First-principles data

formula & symmetry & case & theory & remark & result \\
\hline
low-density amorphous structure of InGaZnO4 at 4.75 grams per cubic centimetre & - & O atom (neighbours Zn at 1.94 Å (which has 3 O), Zn at 2.06 Å (3 O), In at 2.20 Å (5 O), In at 2.21 Å (5 O); 2.78 Å from the defect) at an O vacancy (charge +2; the missing O was bonded to 1 In and 3 Zn; nearest metals In at 2.0 Å, Zn at 2.0 Å, Zn at 2.3 Å, Zn at 3.1 Å and Zn at 3.2 Å) & r2SCAN ΔSCF & not checked against measurements; a learned potential made the glass; without the cell's charged background, about 0.2 eV higher per unit of positive charge & core-level O 1s binding-energy shift (relative to its element's mean in the defect-free film) 0.45 eV \\
[Mg(NH2OH)(H2O)5]2+ cation in aqueous media & - & octahedral, singlet, ligand bound by 1 O on N, protonated at amine N; ligand, in any protonation state: hydroxylamine & B3LYP-D4/C-PCM with no outer waters & - & highest harmonic wavenumber 3840 cm-1 \\
symmetric Σ5 [001] tilt grain boundary on the (210) plane of CsCl-type NiAl containing Cl in place of Al & - & 2.73 solute atoms/nm² & r2SCAN + Landauer transport & this method missed its lab check on pure metals' clean boundaries; may not be converged & specific resistance added to the clean boundary's 0.133 fΩ m²; specific resistance 0.950 fΩ m²; mean electron reflection probability 49.2 %; Landauer conductance per area 0.5173 ×10¹⁵ S/m² \\
a-TiO2 (4.1 OH/nm²) & - & MoO2Cl2 adsorbed on a full inhibitor layer of aniline (bound by aniline + OH* → C6H6N* + H2O; 2.7 per nm²), less one molecule per cell,, 1.46 nm² supercell, gas pressure 10 Pa & transition-state theory on rev-vdW-DF2//r2SCAN+rVV10 & not checked against measurements; one patch of a glass that a learned potential made; with estimated vibrations & log10 of the equilibrium fractional coverage by the intact molecule, ignoring reactions (400 °C) -4.9 \\
adsorbed SiH4 on Si-terminated TaSi2(10-12) & - & - & detailed balance with unit sticking on rev-vdW-DF2 & this method missed its lab check on binding energies; some starts fell apart, so it may be short-lived & log10 of the desorption rate constant in s⁻¹ (200 °C) 7.9; log10 of the desorption rate constant in s⁻¹ (300 °C) 9.3; log10 of the desorption rate constant in s⁻¹ (400 °C) 10.3 \\
amorphous indium-gallium oxide (1:1 In:Ga) & - & In atom (bonded to 5 O; 3.86 Å from the defect) at interstitial H (charge +1; as a hydroxyl; nearest metals Ga at 2.4 Å, In at 2.7 Å, Ga at 3.0 Å, Ga at 3.0 Å and In at 3.1 Å) & LAK on r2SCAN geometries & such values missed their lab check, which had only other elements; a learned potential made the glass & quadrupole coupling C_Q of ¹¹⁵In -302 MHz \\
dissociative electron ionisation of an isolated SiHFI2 molecule giving neutral SiFI2, H⁺ and 2 outgoing electrons & - & - & CCSD(T)//ωB97X-D3(BJ) & not checked against measurements & thermochemical threshold energy at 0 K 17.35 eV \\
Σ13 (31-40)[0001] symmetric tilt grain boundary in hcp Ti & - & - & r2SCAN + Landauer transport & this method missed its lab check; a lower structure may exist & specific resistance 3.08 fΩ m²; mean electron reflection probability 64.9 %; Landauer conductance per area 0.2111 ×10¹⁵ S/m² \\
a-SiO2 (4.1 OH/nm²) & - & reaction OH* + CF3C2H4SH → C3H4F3S* + H2O, 1.45 nm² supercell, gas pressure 10 Pa & transition-state theory on r2SCAN+rVV10 & this method missed its lab check on sticking probabilities; an unconfirmed saddle; one patch of a glass that a learned potential made; the slab has a lower form; with estimated vibrations & log10 of the net rate per site in s⁻¹, ignoring competing reactions (150 °C) -10.0; log10 of the net rate per site in s⁻¹, ignoring competing reactions (250 °C) -8.4; log10 of the net rate per site in s⁻¹, ignoring competing reactions (350 °C) -7.2; log10 of the net rate per site in s⁻¹, ignoring competing reactions (450 °C) -6.4 \\
IrAl & Pm-3m, #221 & one S atom captured by the Al monovacancy, S coordinated by 6 Ir and 2 Al, vacancy formation energy included, S referenced to S2 gas and removed Al to elemental Al & r2SCAN & not checked against measurements; the real crystal is probably full of vacancies, unlike this ideal one & solution energy (without zero-point energy) 4.41 eV; solution energy (with zero-point energy) 4.43 eV \\
Ti monomer on bare GaN(10-10) & - & - & transition-state theory on PBEsol with r2SCAN+rVV10's prefactor & the same calculation in r2SCAN+rVV10 missed its lab check on barriers; the adatom is metastable, as it's lower once it enters or rearranges the surface & rate per path of hopping in the second easiest direction (25 °C) 1.4e-40 s⁻¹; rate per path of hopping in the second easiest direction (100 °C) 6.9e-30 s⁻¹; rate per path of hopping in the second easiest direction (250 °C) 1.1e-17 s⁻¹; rate per path of hopping in the second easiest direction (400 °C) 6.6e-11 s⁻¹ \\
antipolar orthorhombic (Pbca) HfO2 with La on 6.25% of the cation sites and compensating vacancies on 1.56% of the O sites & - & stress-free, one quasi-random Hf30La2O63 cell & HSE06 on r2SCAN+rVV10 geometries & not checked against measurements & calculated band gap (counting any defect levels) 5.2 eV \\
reaction of H3PO4 with Sn(OH)3–OSn(OH)3 (model compound for SnO2) that cleaves the Sn–O linkage in aqueous solution & - & 3 additional explicit waters, etchant concentration 1 mol/L, via initial coordination of the entering group to the metal & LC-ωPBE-D3(BJ)/SMD//B3LYP-D4 & this method missed its lab check; includes the metal's uptake of water; the metal may hold too few waters; forms with a further bridge, which can be much lower, were left out & Gibbs energy of the reactant complex relative to the separated reactants (25 °C) -40.7 kJ/mol; Gibbs energy of the first transition state relative to the separated reactants (Sn-O forms and H transfer, 25 °C) -27.9 kJ/mol; Gibbs energy of the first intermediate relative to the separated reactants (with the bond whole and a new group other than water on the metal, 25 °C) -46.2 kJ/mol; Gibbs energy of the second intermediate relative to the separated reactants (with the bond whole and a new group other than water on the metal, 25 °C) -97.9 kJ/mol; Gibbs energy of the product complex relative to the separated reactants (25 °C) -53.4 kJ/mol \\
amorphous In-Ga-Zn oxide (In:Ga:Zn = 5:1:6) & - & Zn atom (bonded to 4 O; 3.24 Å from the defect) at an O vacancy (charge +2; the missing O was bonded to 2 In and 2 Zn; nearest metals Zn at 2.3 Å, In at 2.4 Å, Zn at 2.5 Å, In at 2.6 Å and Zn at 3.0 Å) & r2SCAN & not checked against measurements; a learned potential made the glass; without the cell's charged background, about 0.2 eV higher per unit of positive charge; with the core hole its sign may differ & initial-state Zn 1s binding-energy shift (relative to its element's mean in the defect-free film) 0.18 eV; initial-state Zn 1s binding-energy shift (relative to the same atom without the defect) -0.04 eV \\
clean Cu(111) & - & reaction [C11H19O2]* + Ru(tmm)(CO)3 → [C11H19O2]Ru(tmm)(CO)2* + CO (Ru(tmm)(CO)3 = tricarbonyl(trimethylenemethane)ruthenium) at a full inhibitor layer of 2,2,6,6-tetramethyl-3,5-heptanedione (enol) (bound by Hthd → C11H19O2* + ½ H2; 1.3 per nm²), 1.48 nm² supercell, gas pressure 10 Pa & transition-state theory on rev-vdW-DF2//r2SCAN+rVV10 & not checked against measurements; from a constrained structure, not a true saddle; with estimated vibrations & log10 of the net rate per site in s⁻¹, ignoring competing reactions (150 °C) -20.9; log10 of the net rate per site in s⁻¹, ignoring competing reactions (250 °C) -17.0; log10 of the net rate per site in s⁻¹, ignoring competing reactions (350 °C) -14.2 \\
the aqueous cleavage of the Ge-H bond of Ge(GeH3)2(SiH3)-H (a cluster model of SiGe) by OH⁻ & - & 3 further explicit waters, etchant at 1 mol/L, direct path with no adduct & ωB97M-V/C-PCM//B3LYP-D4 & this method missed its lab check; the change with temperature is unreliable; ωB97M-V's barriers for Ge and SiGe are far above those from measured etch rates & log10 of the Eyring rate per bond in s⁻¹ (80 °C, 1 mol/L of etchant) -7.1 \\
β-Si3N4(0001) (6.0 NH2/nm², 6.0 NH/nm²) & - & C atom (in C4H12NSi; bonded to 3 H and N; one of 2 alike) of the adsorbed product of the step N-H* + SiMe2(NMe2)2 → N-SiMe2(NMe2)* + HNMe2, at a coverage of 0.67/nm² & r2SCAN on r2SCAN+rVV10 geometries & the product may have lower forms & Bader charge of C (ground state) 0.37 e; Bader charge of C (with the core hole, counting its charge) -0.77 e; adsorbate's gain of Bader electrons with the core hole (which overstates the charge transfer) 0.09; range of the initial-state C 1s shifts over the like atoms (highest less lowest) 0.12 eV \\
Si & - & V_Si, charge +1, spin 1/2, about D2d symmetry, nucleus: Si with 3 Si at 2.34 to 2.40 Å, with the most spin, mean of 4 alike & r2SCAN on HSE06 geometries & the ground state is unsure; may not be the lowest state of this charge; not fully relaxed; not the lowest state that a search found & net spin on the atom (in its Voronoi cell) 0.160 electrons \\
gaseous SiH2(NiPr2) & - & name: (diisopropylamido)dihydridosilicon & ωB97M-V//ωB97X-D3(BJ) & - & change in the cation's energy on relaxing from the neutral's geometry -0.85 eV; change in the anion's energy on relaxing from the neutral's geometry -0.71 eV \\
gas-phase dissociation InMe2F⁺ → InMeF⁺ + CH3 & - & - & ωB97M-V//ωB97X-D3(BJ) & not checked against measurements & dissociation energy at 0 K 0.75 eV \\
AlN & - & As_N, ground-state configuration in each charge state & HSE06 & not checked against measurements & transition level above the valence band top at a hydrostatic volume change of -1.5% (+1/0) 1.291 eV; transition level above the valence band top at a hydrostatic volume change of +1.5% (+1/0) 1.241 eV; transition level above the valence band top at -2% biaxial strain in the (001) plane (+1/0) 1.268 eV; transition level above the valence band top at +2% biaxial strain in the (001) plane (+1/0) 1.223 eV; transition level above the valence band top at -1% strain under uniaxial stress along [100] in the most favourable orientation (+1/0) 1.273 eV; transition level above the valence band top at +1% strain under uniaxial stress along [100] in the most favourable orientation (+1/0) 1.258 eV \\
Al + Zr system (two neutral atoms in free space) & - & lowest potential curve found, separated-atom asymptote set to zero & scalar-relativistic MP2 & not checked against measurements & interaction energy (1.2 Å apart) 46.77 eV; interaction energy (1.3 Å apart) 30.66 eV; interaction energy (1.4 Å apart) 20.20 eV; interaction energy (2 Å apart) 1.101 eV; interaction energy (2.2 Å apart) -0.636 eV; interaction energy (2.4 Å apart) -1.396 eV \\
InP & F-43m & in tension along [221], other stresses relaxed & HSE06 on r2SCAN geometries & on a coarse k-mesh that may miss the band edges & band gap (at r2SCAN's highest stress) 0.50 eV \\
a-HfO2 (6.7 OH/nm²) & - & reaction O-H* + Hf(NEtMe)4 → O-Hf(NEtMe)3* + HNEtMe (Hf(NEtMe)4 = tetrakis(ethylmethylamido)hafnium) at a full inhibitor layer of butylphosphonic acid (bound by BuPO3H2 + OH* → PC4H10O3* + H2O; 3.3 per nm²), less one molecule per cell,, 1.19 nm² supercell, gas pressure 10 Pa & transition-state theory on HSE06-D3(BJ)//r2SCAN+rVV10 & not checked against measurements; one patch of a glass that a learned potential made; with estimated vibrations & log10 of the rate constant of the reaction from the adsorbed state in s⁻¹ (250 °C) 3.6 \\
amorphous indium-gallium oxide (1:5 In:Ga) & - & O atom (neighbours Ga at 1.89 Å (which has 4 O), Ga at 1.89 Å (4 O), Ga at 1.91 Å (5 O)), undefected host, quenched structure no. 1 & LAK ΔSCF on r2SCAN geometries & not checked against measurements; a learned potential made the glass & core-level O 1s binding-energy shift (relative to its element's mean in the defect-free film) 0.24 eV \\
a-Al2O3 (7.2 OH/nm²) & - & MoCl5 adsorbed on a full inhibitor layer of iodoethane (bound by EtI + H* → C2H5* + HI; 4.5 per nm²), less one molecule per cell,, surface cell area 1.11 nm² & r2SCAN+rVV10 & a better pose may have been missed; one patch of a glass that a learned potential made; the slab has a lower form & shortest distance from the molecule's Cl to the surface's Al 3.77 Å; height of the precursor's Mo above the undisturbed layer's top heavy atom 1.5 Å; net Bader charge of the adsorbed molecule -0.04 e \\
gas-phase reaction HfCpF3 → HfCpF2 + F & - & - & ωB97M(2)//PBE0-D3(BJ) & not checked against measurements & bond dissociation enthalpy at 298 K 646.7 kJ/mol \\
single Mg-for-Co substitution 2.1 Å under the mixed Al–Co termination of CoAl(110) & - & - & BEEF-vdW on rescaled rev-vdW-DF2 geometries & the same calculation in rev-vdW-DF2 missed its lab check on pure metals & substitution energy (Mg taken from solid Mg, Co returned to ferromagnetic solid Co) 1.60 eV; segregation energy (from the like site 4.1 Å deep, negative if this site is favored) -0.79 eV \\
gas-phase dissociation Ti(OiPr)3 → Ti(OiPr)2 + OiPr & - & - & PBE0-D3(BJ)//ωB97X-D3(BJ) & not checked against measurements & bond dissociation energy at 0 K 4.56 eV \\
elementary step MoBr2* + H* → MoBr* + HBr* on Mo(321) & - & - & r2SCAN+rVV10//rev-vdW-DF2 & the same calculation in rev-vdW-DF2 missed its lab check; the path may rise further; only an estimate, as no saddle converged & activation barrier from the separately adsorbed reactants 3.25 eV \\
Ge(100)-(2×1) with Cl-saturated dimers (1 Cl on each dimer Ge) & - & recoil ejection of Cl from the surface, PKA: outermost Cl with 1 Cl–Ge bond to the surface, E_PKA = 4.043 eV, direction: outward normal, cell: 1.28 nm², temperature: 0 K, one trajectory & r2SCAN molecular dynamics & - & greatest force pulling the Cl back 2.43 eV/Å; rise of the Cl at the greatest force 0.58 Å; angle of its flight from the normal (as the Cl comes clear) 23 degrees; kinetic energy of its lateral motion (as the Cl comes clear) 0.06 eV; kinetic energy of the slab (as the Cl comes clear) 0.19 eV; largest displacement in the slab (as the Cl comes clear) 0.48 Å \\
CH3CH2CH2* on Ru(0001) & - & - & r2SCAN+rVV10//rev-vdW-DF2 & the same calculation in rev-vdW-DF2 missed its lab check & formation energy (against CH4(g) and H2(g)) 1.30 eV \\